{"compound": "Na2AgYBr6 (sodium silver yttrium bromide)", "space_group": "R3", "method": "r2SCAN+rVV10", "energy above hull [meV/atom]": 16, "cohesive energy [eV/atom]": 3.51, "density [g/cm³]": 4.11}
{"compound": "Cs2U2W2O13 (cesium uranium tungsten oxide)", "space_group": "P-1", "method": "r2SCAN + SOC", "valence spin splitting [meV]": 0.00, "valence spin splitting coefficient α [eV Å]": 0.00, "conduction spin splitting [meV]": 0.00, "conduction spin splitting coefficient α [eV Å]": 0.00}
{"compound": "Rb2NaNpCl6", "space_group": "P21/c", "method": "r2SCAN+U", "mean Bader basin volume (Rb) [Å³]": 29.2, "mean Bader basin volume (Na) [Å³]": 9.3, "mean Bader basin volume (Np) [Å³]": 20.9, "mean Bader basin volume (Cl) [Å³]": 36.6}
{"compound": "LiAc3Co2O9", "space_group": "P-3m1", "method": "r2SCAN+U", "sizes of spin moments (with spin-orbit coupling, Co) [μB]": 1.03}
{"compound": "La2NiP2 (lanthanum nickel phosphide)", "space_group": "P63/mmc", "method": "r2SCAN", "mean interband ε2 from 800 to 2500 nm": 11}
{"compound": "C11H11NO3", "space_group": "P-1", "method": "r2SCAN+rVV10", "mean Bader charge (C) [e]": 0.35, "mean Bader charge (H) [e]": 0.10, "mean Bader charge (O) [e]": -1.21, "mean Bader charge (N) [e]": -1.34}
{"compound": "BaGeN2", "space_group": "Cmce", "method": "r2SCAN", "quadrupole coupling size (Ge) [MHz]": 21.8, "highest NQR line (Ge) [MHz]": 3.62}
{"compound": "Na2PtTeO6", "space_group": "P-31c", "method": "r2SCAN", "formation energy [eV per atom]": -1.33}